Calculated properties

crystal, system, functional, remark, result
α-cristobalite SiO2(101) with 2.4 OSiMe3 and 2.4 OH per nm², "C atom (in a molecule with no bond to the surface; bonded to 2 H and 2 C; one of 2 alike) of intact adsorbed 3-hexyne, coverage 0.61 per nm²", HSE06 ΔSCF on r2SCAN+rVV10 geometries, "not checked against measurements; one of several forms of this termination; at best metastable, as a reacted form is lower", core-level C 1s binding-energy shift (relative to C bonded to 2 H and 2 C in gaseous hexyne) -0.66 eV
HCl-modified a-HfO₂ (0.8 HCl per nm² added to the bare surface), "recoil ejection of HfCl from the surface, T = 0 K, supercell area 1.19 nm², one trajectory following a 25.37 eV outward normal recoil of the whole HfCl species, with its Hf atom 2.21 Å deeper than the topmost atom and 5 Hf–O bonds to the surface", r2SCAN molecular dynamics, "may be off, as the trajectory didn't conserve energy well; a learned potential made the glass", gain in potential energy (at 11.8 fs) 1.54 eV; gain in potential energy (at 22.3 fs) 3.72 eV; gain in potential energy (at 34.3 fs) 5.69 eV; gain in potential energy (at 47.8 fs) 7.71 eV; gain in potential energy (at 62.8 fs) 9.94 eV; gain in potential energy (at 80.8 fs) 10.48 eV